## tetragonal ZnMg₄Y₅ [P4/mmm, #123]
r2SCAN meta-GGA results
net spin moment: 0.05 μB/atom

## trigonal VNb₂Se₂S₄ [P3m1, #156]
r²SCAN+rVV10 results
net spin moment: 0.29 μB/atom

## Ti2VAl3 [Cmmm]
r2SCAN meta-GGA results
net spin moment: 0.00 μB/atom

## triclinic VYb₂F₈ [P1̄, #2]
r²SCAN+U results
net spin moment: 0.00 μB/atom

## cubic CuCoHf₂ [Fm3̄m, #225]
r2SCAN meta-GGA results
net spin moment: 0.12 μB/atom

## FeRh4Si2 [R-3m]
r2SCAN meta-GGA results
net spin moment: 0.61 μB/atom

## monoclinic RhLa₄Te₃ [P2/c, #13]
r²SCAN+rVV10 results
net spin moment: 0.12 μB/atom

## tetragonal CdCuF₄ [I4/mcm, #140]
r2SCAN meta-GGA results
net spin moment: 0.00 μB/atom

## rhombohedral AlIn₂FeO₆ [R3, #146]
r²SCAN+U results
net spin moment: 0.00 μB/atom

## orthorhombic RhGdO₃ [Pnma, #62]
r2SCAN meta-GGA results
net spin moment: 0.00 μB/atom

## BaMnC [P4/nmm]
r²SCAN+rVV10 results
net spin moment: 0.00 μB/atom

## Li3Mn(HPO4)(PO4) [P21]
r²SCAN+U results
net spin moment: 0.00 μB/atom

## tetragonal MnWNb₆ [I4/mmm, #139]
r2SCAN meta-GGA results
net spin moment: 0.00 μB/atom

## cubic NpMnF₆ [Fm3̄m, #225]
r²SCAN+U results
net spin moment: 1.00 μB/atom

## Ba2ZnGaN [P21/m]
r²SCAN+rVV10 results
net spin moment: 0.00 μB/atom

## rhombohedral Pd₅Sr₁₅O₂₄ [R32, #155]
r2SCAN meta-GGA results
net spin moment: 0.00 μB/atom